Simulation summary

a free-standing (100) film of 8 cation layers cut from tetragonal (P42/nmc) Hf0.5Zr0.5O2 (indexed on a 3.6 × 3.6 × 5.2 Å cell, Hf and Zr in alternate planes, with 1 × (O added as a peroxide) on each face per 37 Å² cell) was studied in HSE06 on r2SCAN+rVV10 geometries (remark: not checked against measurements; it may have no barrier to the lower form; only metastable; the k-mesh can miss a band edge), where its ionisation energy (face with the higher vacuum level) equals 7.12 eV, its ionisation energy (face with the lower vacuum level) equals 7.09 eV, its electron affinity (face with the higher vacuum level) equals 2.18 eV, its electron affinity (face with the lower vacuum level) equals 2.15 eV and its calculated band gap (counting any surface states) equals 4.94 eV. Within one-shot HSE06 on r2SCAN+rVV10 orbitals and geometries, a free-standing (101) slab of tetragonal (P42/nmc) HfO2 with 5 cation layers (orientation given for a 3.6 × 3.6 × 5.2 Å bulk cell, top and bottom each with 4 × (O exchanged for 2 F) per 45 Å²) (remark: this method missed its lab check; it may have no barrier to the lower form; only metastable; the k-mesh can miss a band edge) is found to have an ionisation energy (from the bulk band edge, mean of both faces) of 8.99 eV.